At the DFT (r2SCAN) level, VCoAl5 (space group P4/mmm) shows an E_f of -0.31 eV atom⁻¹.